Calculated properties

| crystal | space group | functional | result |
|---|---|---|---|
| tetragonal Ag2BeSnTe4 | I-42m | PET-OMAD-S (machine-learned potential) | V/N 29.5 Å^3/atom |
| rhombohedral As3CdO6Tl | R3 | GGA-PBEsol | calculated energy gap 2.35 eV |